First-principles data

1. tetragonal K1 Mo2 O8 Y1 in P422, #89: r²SCAN theoretical band gap 2.8 eV
2. hexagonal Cs1 Fe1 O3 in P63/mmc, #194: r2SCAN+U theoretical band gap 1.4 eV